Calculated properties

[HSE06] SrGe2 (strontium digermanide) (space group Pnma), neutral germanium monovacancy (V_Ge) (site 2 of 3), periodic cell with 24 atoms: mean outward shift of the defect site's first shell of neighbours = -0.087 Å, largest shift of a host atom = 0.169 Å